DFT results

Compound & Symmetry & System & Theory & Remark & Result & measured \\
\hline
C30H36Br2N2O4 & P-1 & - & r2SCAN+D3(BJ) & doubtful: the cell isn't fully relaxed & formation energy -0.24 eV per atom & - \\
ordered Sr0.2Ca0.8Ag & P4/mmm & (001)-plane biaxial strain: +1% & r2SCAN & - & density of states within about 0.2 eV of the Fermi level 0.679 states/eV per atom; energy relative to the unstrained cell 1.309 meV/atom; mean in-plane stress, positive in tension 0.763 GPa & - \\
orthorhombic CsPbBr3 & - & - & HSE06@PBE & - & calculated smallest direct gap 3.754 eV & - \\
ordered CdAlSi0.5Ge0.5O4F & C2 & -2.4% strain applied along the [010] axis & mBJ & - & calculated smallest direct gap 5.117 eV & - \\
Fe6Co & R-3m & - & r2SCAN & - & formation energy -0.08 eV per atom & - \\
alpha-AgGaO2 & R-3m & - & WC & - & mean electron effective mass 0.31 electron masses & - \\
In2CS & I-42d & - & PBEsol & - & elastic Debye temperature 317.4 K & - \\
Li10SiP2Se12 & P4_2mc & uniaxially strained by +1% along [100], zero transverse strain & r2SCAN & - & energy relative to the unstrained cell 0.259 meV/atom; uniaxial stress, positive in tension 0.370 GPa & - \\
TiMnAg6 & P4/mmm & with the lattice vectors of TiMnPd6 & r2SCAN & - & net magnetic moment 0.80 μB per atom & - \\
Pt7Cu & Fm-3m & uniaxially strained by +2% along [111], zero transverse strain & PBEsol & - & density of states within about 0.2 eV of the Fermi level 1.260 states/eV per atom; energy relative to the unstrained cell 7.094 meV/atom; uniaxial stress, positive in tension 7.532 GPa & - \\
HfAu4Cd & C2/m & - & MACE-MPA-0 (machine-learned potential) & without LO-TO splitting & highest zone-center phonon frequency 149 cm⁻¹ & - \\
BiFeO3 & R3m & - & MS-B86bl & - & largest spin moment on one atom 4.138 μB & BiFeO3 (R3c): ordered moment = 3.8 μB (for Fe, approximate) \\
In2B3As3Sb2 & Imm2 & - & PET-OMat-S (machine-learned potential) & - & volume 21.2 Å³ per atom & - \\
CoPtRu2Si5 & P3m1 & - & r2SCAN & - & volume 14.6 Å³ per atom & - \\
ordered CaPtSi0.75Ge0.25 & R3 & - & HSE06 & - & volume 21.6 Å³ per atom & - \\
Mn2CoSn3 & Cmmm & - & PBEsol+DMFT & - & largest lasting moment of a d shell in the paramagnet 2.423 μB; largest instantaneous moment of a d shell 2.871 μB & - \\
chalcopyrite-type ZnSiP2 & - & (110)-plane biaxial strain: -0.8% & evGW0@r2SCAN & - & calculated band gap 1.97 eV & unstrained ZnSiP2 (chalcopyrite, I-42d): band gap = 2.07 eV \\
Rb2GeBr2I2 & I4/mmm & - & PET-OMAD-S (machine-learned potential) & - & elastic constant C44 2.42 GPa; Poisson's ratio (Hill average) 0.322; longitudinal speed of sound in a polycrystal 2.444 km/s; transverse speed of sound in a polycrystal 1.253 km/s; elastic Debye temperature 124.0 K & - \\
Al7As3Sb4 & R3 & - & r2SCAN & - & density 4.033 g/cm³; mean distance to the nearest neighbour 2.537 Å; lattice constant a 11.15 Å; lattice constant c 10.33 Å; mean distance from the Al site to its 4 nearest neighbours 2.585 Å & - \\
AgSnAs & R-3m & - & r2SCAN+rVV10 & - & formation energy 0.06 eV per atom & - \\
Mg2Pb3S3Se2 & R-3m & - & PBEsol & - & onset of strong absorption (10 per μm) 2.141 eV; reflectance at 589 nm 41.75 %; refractive index at 589 nm 4.610; extinction coefficient at 589 nm 0.429; refractive index at 193 nm 1.514; extinction coefficient at 193 nm 1.811 & - \\
Au5AgSb & P4/mmm & (100)-plane biaxial strain: -1.5% & PBEsol & - & volume 19.0 Å³ per atom & - \\
Ba2TlNbO6 & R-3 & - & r2SCANh & - & calculated smallest direct gap 3.739 eV & - \\
Al2B3N3Sb2 & R3m & - & rev-vdW-DF2 & - & volume 12.7 Å³ per atom & - \\